Calculated properties

Calculations on the mercury cadmium sulfide HgCdS2 (Pmn21) with r2SCAN+rVV10 yield a phonon cut-off frequency ν_max of 298 cm-1.
With DFT-r2SCAN, we obtain for LiZnPS4 (I-4) a phonon cut-off frequency ν_max of 585 cm-1, a frequency of the uppermost LO branch as q → 0 of 585 cm-1, a mean vibrational frequency of 270 cm-1, an equivalent Debye temperature for the first phonon frequency moment of 517 K, a widest gap in the phonon density of states of 77 cm-1 and a ZPE of 50.2 meV per atom.